Formula, Space group, Functional, Tc with μ* = 0.10 [K], Tc with μ* = 0.16 [K]
Sr2Au3ZnGe4, P-4m2, PBEsol+SOC, 2.1, 0.84
yttrium tetraboride (YB₄), P4/mbm, r2SCAN, 0.00, 0.00
Ti-W compound TiW₃, Immm, PBEsol+SOC, 0.30, 0.00
Sc3Ge7, Cmmm, r2SCAN, 2.3, 0.75
Mg-Ni-Al compound Mg₂Ni₃Al, R3̄m, r2SCAN, 0.00, 0.00
Hf₆NiSb₂ (hafnium nickel antimonide), P6̄2m, PBEsol+SOC, 0.16, 0.00
Ca-Mg-Rh compound CaMg₂Rh, Pnma, r2SCAN, 0.00, 0.00
Ti₄InN₂S, P6̄m2, r2SCAN, 1.8, 0.30